Simulation summary

r2SCAN meta-GGA run on TaMo7 (C2/m, No. 12), P = 16 GPa finished: density of states within about 0.2 eV of the Fermi level = 0.498 states/eV per atom
LAK run on AlBNP (Pmm2, No. 25) finished: density of states within about 0.2 eV of the Fermi level = 0.148 states/eV per atom
LAK run on ZnAl (R-3m), +3% biaxial strain in the (0001) plane finished: density of states within about 0.2 eV of the Fermi level = 0.285 states/eV per atom, mean Fermi velocity = 15.27 10⁵ m/s, energy relative to the unstrained cell = 9.491 meV/atom, mean in-plane stress, positive in tension = 3.429 GPa
DFT (PBE) run on Co3Fe (Pm-3m, No. 221) finished: density of states within about 0.2 eV of the Fermi level = 1.049 states/eV per atom, mean Fermi velocity = 3.293 10⁵ m/s, spin polarisation near the Fermi level = -54.36 %, largest spin moment on one atom = 2.583 μB
PBE+D3(BJ) run on Ti2W3 (Fmmm, No. 69), (010) plane strained biaxially by -2.25%, remaining dimensions unchanged finished: density of states within about 0.2 eV of the Fermi level = 1.039 states/eV per atom, energy relative to the unstrained cell = 25.96 meV/atom, mean in-plane stress, positive in tension = -12.54 GPa
DFT (PBE) run on NbPtS4, sheet, +2.4% biaxial strain in its plane (remark: doubtful: the average over energy may be far from the value at the Fermi level itself, and can even change the other way) finished: density of states within about 0.2 eV of the Fermi level = 0.588 states/eV per atom
rSCAN run on Cu2PdH2 (I4/mmm, No. 139) finished: density of states within about 0.2 eV of the Fermi level = 0.212 states/eV per atom
DFT (PBEsol) run on α-Zr (P6_3/mmc, No. 194) finished: density of states within about 0.2 eV of the Fermi level = 1.022 states/eV per atom
DFT-LDA run on TiNb4Ru5 (P4/mmm, No. 123) finished: density of states within about 0.2 eV of the Fermi level = 1.005 states/eV per atom
DFT (PBE) run on YHfRu2 (P4/mmm, No. 123) finished: density of states within about 0.2 eV of the Fermi level = 0.421 states/eV per atom, mean Fermi velocity = 6.703 10⁵ m/s
optB88-vdW run on MoReS2Se2 (P-6m2, No. 187), under uniaxial strain of -1.5% in the [11-20] direction finished: density of states within about 0.2 eV of the Fermi level = 0.435 states/eV per atom, energy relative to the unstrained cell = 1.755 meV/atom, uniaxial stress, positive in tension = -2.353 GPa
r2SCAN meta-GGA run on SrMg3 (P6_3/mmc, No. 194), (0001) in-plane biaxial strain of +2.25% finished: density of states within about 0.2 eV of the Fermi level = 0.632 states/eV per atom, mean in-plane stress, positive in tension = 0.877 GPa
DFT (PBEsol) run on CoPd (R-3m, No. 166), P = 6 GPa finished: density of states within about 0.2 eV of the Fermi level = 1.054 states/eV per atom, mean Fermi velocity = 3.651 10⁵ m/s, spin polarisation near the Fermi level = -73.21 %, largest spin moment on one atom = 1.860 μB; vs measured: CoPd (phase not stated) at ambient pressure: ordered moment 2 μB (for Co, neutron diffraction)
r2SCAN+rVV10 run on Ge2SiC (P3m1, No. 156), P = 1 GPa finished: density of states within about 0.2 eV of the Fermi level = 0.372 states/eV per atom, mean Fermi velocity = 6.938 10⁵ m/s
r2SCAN+rVV10 run on CdI2-type VTe2, under uniaxial strain of +2% in the [0001] direction finished: density of states within about 0.2 eV of the Fermi level = 0.631 states/eV per atom, mean Fermi velocity = 2.624 10⁵ m/s, spin polarisation near the Fermi level = 70.92 %, largest spin moment on one atom = 1.513 μB
SCAN run on AlCu (R-3m, No. 166) finished: density of states within about 0.2 eV of the Fermi level = 0.316 states/eV per atom, mean Fermi velocity = 9.459 10⁵ m/s
r2SCAN meta-GGA run on TaVSe5 (I4mm, No. 107) finished: density of states within about 0.2 eV of the Fermi level = 0.447 states/eV per atom, spin polarisation near the Fermi level = 57.41 %
DFT (PBEsol) run on InSrH3 (Pm-3m) finished: density of states within about 0.2 eV of the Fermi level = 0.333 states/eV per atom
DFT (PBEsol) run on FeCoNi2 (F-43m, No. 216) finished: density of states within about 0.2 eV of the Fermi level = 1.151 states/eV per atom, mean Fermi velocity = 2.155 10⁵ m/s, spin polarisation near the Fermi level = -70.34 %, largest spin moment on one atom = 2.732 μB
DFT (PBE) run on shandite-type Ni3Pb2Se2, (10-10) in-plane biaxial strain of -0.75% finished: density of states within about 0.2 eV of the Fermi level = 0.548 states/eV per atom, energy relative to the unstrained cell = 0.515 meV/atom, mean in-plane stress, positive in tension = -0.584 GPa
DFT (PBEsol) run on MoTaTe4 (P-6m2, No. 187), (0001) in-plane biaxial strain of +1% finished: density of states within about 0.2 eV of the Fermi level = 0.538 states/eV per atom
rev-vdW-DF2 run on Co2PCl (R3m, No. 160) finished: density of states within about 0.2 eV of the Fermi level = 0.488 states/eV per atom, mean Fermi velocity = 2.410 10⁵ m/s, spin polarisation near the Fermi level = -13.09 %, largest spin moment on one atom = 1.561 μB
DFT (PBEsol) run on Ba3Al2Sn2 (Immm, No. 71), (001) plane strained biaxially by +2.4%, remaining dimensions unchanged finished: density of states within about 0.2 eV of the Fermi level = 0.381 states/eV per atom, energy relative to the unstrained cell = 9.465 meV/atom, mean in-plane stress, positive in tension = 1.811 GPa
SCAN run on RhCoAl2 (P4/mmm, No. 123), under uniaxial strain of +1.5% in the [100] direction finished: density of states within about 0.2 eV of the Fermi level = 0.340 states/eV per atom, mean Fermi velocity = 3.705 10⁵ m/s
DFT (PBEsol) run on B2 CuZr finished: density of states within about 0.2 eV of the Fermi level = 1.360 states/eV per atom
DFT (PBEsol) run on IrCoNi2Si4 (Pm), -2.4% biaxial strain in the (001) plane finished: density of states within about 0.2 eV of the Fermi level = 0.339 states/eV per atom, energy relative to the unstrained cell = 15.35 meV/atom, mean in-plane stress, positive in tension = -8.379 GPa
DFT-LDA run on WTiCAl (R3m, No. 160) finished: density of states within about 0.2 eV of the Fermi level = 0.592 states/eV per atom, mean Fermi velocity = 3.302 10⁵ m/s
DFT-LDA run on fluorite-type CoSi2 (Fm-3m) finished: density of states within about 0.2 eV of the Fermi level = 0.344 states/eV per atom, mean Fermi velocity = 7.518 10⁵ m/s
DFT (PBEsol) run on Eu2MgO3 (Immm, No. 71), (010) in-plane biaxial strain of -1.6% finished: density of states within about 0.2 eV of the Fermi level = 0.553 states/eV per atom, spin polarisation near the Fermi level = 89.82 %, largest spin moment on one atom = 6.589 μB, energy relative to the unstrained cell = 6.565 meV/atom, mean in-plane stress, positive in tension = -4.776 GPa
DFT (PBEsol) run on VNbO4 (Cmmm, No. 65) finished: density of states within about 0.2 eV of the Fermi level = 0.564 states/eV per atom, spin polarisation near the Fermi level = 82.72 %, largest spin moment on one atom = 1.485 μB
DFT-LDA run on HfSi3C2Ge2 (P3m1, No. 156), P = 8 GPa finished: density of states within about 0.2 eV of the Fermi level = 0.260 states/eV per atom
r2SCAN meta-GGA run on HfZrCl6 (P312, No. 149), P = 3 GPa finished: density of states within about 0.2 eV of the Fermi level = 0.735 states/eV per atom